Calculated properties

[r²SCAN+D4] AgCdAlTe3 (space group Cm) (remark: doubtful): hole effective mass (harmonic mean over directions) = 0.633 m0
[r²SCAN0] BeBr₃Cs (space group R3m, No. 160), chlorine-for-bromine substitution, substitution level 1/27: calculated largest gap near EF = 6.705 eV, calculated HOMO-LUMO gap = 6.705 eV
[DFT-HSE06] K₂Pd₃Se₄ (space group Fddd, No. 70), neutral palladium-on-selenium antisite, 36-atom cell, μi = μi(pure element) (remark: doubtful: it includes the strain energy of another functional's geometry): formation enthalpy = 2.07 eV
[sX-LDA] purple plague (gold dialuminide) (space group Fm3̄m, No. 225), tin-for-aluminum substitution, substitution level 1/16: DOS near EF (about ±0.4 eV) = 0.250 states/eV per atom